First-principles data

When NiAs-type manganese antimonide is calculated with r²SCAN, the avg. Bader vol. (Mn) is 13.6 Å3 and the avg. Bader vol. (Sb) is 29.6 Å3.
We ran r2SCAN+rVV10 on Ac2TeSe2 (P-3m1) and found that its cell volume per atom is 35.5 Å³ per atom.